Calculated properties

rSCAN run on Rb2TiBr2Cl4 in I4/mmm (remark: doubtful: it includes the strain energy of another functional's geometry) finished: excess enthalpy over a mechanical mixture of Fm-3m Rb2TiBr6 and Fm-3m Rb2TiCl6 = 3.159 meV/atom